{"compound": "Mg2Cu", "space_group": "P4/mmm", "method": "vdW-DF2", "mean density of states in a window of roughly ±0.2 eV centred on EF [states/eV per atom]": 0.409, "average vF [10⁵ m/s]": 9.122, "energy relative to the P-3m1 phase [meV per atom]": -114.7}
{"compound": "Au3Cu", "space_group": "Pm-3m", "system": "+2% (111) biaxial strain", "method": "TM", "remark": "doubtful", "mean density of states in a window of roughly ±0.2 eV centred on EF [states/eV per atom]": 0.305, "average vF [10⁵ m/s]": 8.955}
{"compound": "Sr2Cu3O5", "space_group": "Immm", "system": "-2.25% biaxial strain in the (001) plane, other dimensions held", "method": "DFT (PBEsol)", "mean density of states in a window of roughly ±0.2 eV centred on EF [states/eV per atom]": 0.454, "average of the two in-plane principal stresses (tension taken as positive) [GPa]": -7.473}
{"compound": "Co3GeTe4", "space_group": "I-42m", "method": "r2SCAN+rVV10", "mean density of states in a window of roughly ±0.2 eV centred on EF [states/eV per atom]": 0.538, "DOS spin polarization near EF [%]": -87.90, "largest on-site spin moment [μB]": 2.152}
{"compound": "Pd2NiSb4", "space_group": "R-3m", "method": "rMS-RPBEl", "mean density of states in a window of roughly ±0.2 eV centred on EF [states/eV per atom]": 0.527}
{"compound": "alpha-Ta2C", "space_group": "P-3m1", "system": "+3% biaxial strain in the (11-20) plane", "method": "vdW-DF-C09", "mean density of states in a window of roughly ±0.2 eV centred on EF [states/eV per atom]": 0.224}
{"compound": "TaNi6As", "space_group": "P4/mmm", "method": "DFT (PBEsol)", "mean density of states in a window of roughly ±0.2 eV centred on EF [states/eV per atom]": 0.738}
{"compound": "GeS2", "space_group": "P63/mmc", "method": "r2SCAN meta-GGA", "mean density of states in a window of roughly ±0.2 eV centred on EF [states/eV per atom]": 0.379}
{"compound": "rock salt HfN", "system": "+2.4% strain along [111], no Poisson relaxation", "method": "r2SCAN meta-GGA", "mean density of states in a window of roughly ±0.2 eV centred on EF [states/eV per atom]": 0.305, "average vF [10⁵ m/s]": 10.69, "E_strain [meV per atom]": 9.080, "applied uniaxial stress (σ > 0 for tension) [GPa]": 10.24}
{"compound": "HfFeAl5", "space_group": "P4/mmm", "system": "(110) biaxial strain, ε∥ = -3.6%, ε⊥ = 0", "method": "DFT (PBEsol)", "remark": "doubtful: the average over energy may be far from the value at the Fermi level itself, and can even change the other way", "mean density of states in a window of roughly ±0.2 eV centred on EF [states/eV per atom]": 0.373}
{"compound": "ordered GeZnS0.5Te1.5", "space_group": "P4/mmm", "method": "vdW-DF2", "mean density of states in a window of roughly ±0.2 eV centred on EF [states/eV per atom]": 0.388}
{"compound": "AuAgO2", "space_group": "R-3m", "method": "r2SCAN meta-GGA", "mean density of states in a window of roughly ±0.2 eV centred on EF [states/eV per atom]": 0.425, "average vF [10⁵ m/s]": 3.353}
{"compound": "Sc2RePt3Si4", "space_group": "P-4m2", "method": "WC", "mean density of states in a window of roughly ±0.2 eV centred on EF [states/eV per atom]": 0.439}
{"compound": "Nb2Pt", "space_group": "I4/mcm", "method": "revTPSS", "mean density of states in a window of roughly ±0.2 eV centred on EF [states/eV per atom]": 0.942}
{"compound": "Sc3AlO", "space_group": "Pm-3m", "system": "-1.5% (111) biaxial strain", "method": "r2SCAN-L", "mean density of states in a window of roughly ±0.2 eV centred on EF [states/eV per atom]": 0.659, "E_strain [meV per atom]": 6.230, "average of the two in-plane principal stresses (tension taken as positive) [GPa]": -3.637}
{"compound": "VNbSe2Te2", "space_group": "P-6m2", "method": "rev-vdW-DF2", "mean density of states in a window of roughly ±0.2 eV centred on EF [states/eV per atom]": 0.758, "DOS spin polarization near EF [%]": 4.41, "largest on-site spin moment [μB]": 0.849}